First-principles data

With one-shot HSE06 on r²SCAN+rVV10 orbitals and geometries, we obtain for an unsupported (101) nanosheet comprising 6 cationic layers of t-Hf0.5Zr0.5O2 (P42/nmc) (Miller indices referred to a 3.6 × 3.6 × 5.2 Å cell, alternating Hf and Zr planes, 2 H2O adsorbed per 45 Å² cell on each surface) (remark: not checked against measurements; sensitive to the arrangement of H; the k-mesh can miss a band edge) a χ (from bulk CBM, face with higher E_vac) of 1.84 eV and an electron affinity from the bulk CBM at the surface with the lower vacuum level of 1.68 eV.

Calculations on the gas-phase dissociation YH(OMe)2 → Y(OMe)2 + H with ωB97M-V//ωB97X-D3(BJ) (remark: not checked against measurements) yield a bond strength (BDE, 0 K) of 3.03 eV.

With ωB97M-V/SMD//B3LYP-D4, we obtain for the second intermediate species in Si–N bond rupture via HF attack on Si(NHSiH3)(NH2)2-NHSiH3 (a molecular model of silicon nitride) in water (3 further explicit waters, etchant at 1 mol/L, associative path; at this point: adduct) a WBI(Si–N_leaving) of 0.51, an intrinsic atomic orbital partial charge on the central silicon atom of 1.76 e, a leaving N atom charge (IAO) of -0.96 e and a Wiberg bond index of the newly formed Si–F bond of 0.46.

Calculations on an O atom (bonded to 1 In, 1 Ga and 2 Zn at 1.81 to 2.17 Å) in amorphous In-Ga-Zn-O (In:Ga:Zn = 4:1:1) (melt-quench model no. 2, without defects) with r²SCAN with semicore states (remark: such values missed their lab check; a learned potential made the glass) yield a ¹⁷O quadrupole coupling C_Q (eQV_zz/h) of 3.13 MHz.